* diffusion of the interstitial H along the Σ5 (210)[001] symmetric tilt grain boundary in CsCl-type RuAl: DFT (r2SCAN) (remark: not checked against measurements) segregation energy relative to the same defect in bulk RuAl (negative = favourable) -0.41 eV
* diffusion of the interstitial O along the coincidence interface of RuAl(110) with Ti(0001), coincidence lattice with 10:18 surface cells, θ = 5.3°, ε(Ti) = -2.2%, -4.2%: RPBE (remark: the same calculation in r2SCAN missed its lab check; an idealized interface; the defect probably lies lower away from the interface) segregation energy relative to the same defect in bulk RuAl (negative = favourable) -2.86 eV
* diffusion of the Ru vacancy along the coincidence interface of RuAl(110) with N-terminated TiN(111), surface cell ratio 13:21, misorientation 11.3°, ε1 = 1.7% and ε2 = -1.2% in TiN: RPBE (remark: the same calculation in r2SCAN missed its lab check; an idealized interface) segregation energy relative to the same defect in bulk RuAl (negative = favourable) -1.88 eV
* diffusion of the interstitial C along the coincidence interface of RuAl(110) with O-terminated α-quartz SiO2(0001), matched at 10:6 surface cells, rotated by 0°, SiO2 strained by 1.1% and -1%: DFT (r2SCAN) (remark: this method missed its lab check; an idealized interface; some host atoms leave their sites in the lowest form; the host has moments that may be an artifact; not relaxed in its magnetic state; the interface was relaxed in a higher electronic state) segregation energy relative to the same defect in bulk RuAl (negative = favourable) -0.80 eV